compound & symmetry & functional & remark & formation energy [eV per atom] \\
\hline
C₈H₇SbTe₂ & P2₁ & N12 & doubtful: it includes the strain energy of another functional's geometry & 0.2 \\
IrGa4Al & I4/mcm & r2SCAN meta-GGA & - & -0.3 \\